compound  symmetry  theory  Δa/a (%) per 1% ΔV/V  Δb/b (%) per 1% ΔV/V  Δc/c (%) per 1% ΔV/V
MgB7  Imma  r2SCAN  0.27  0.40  0.33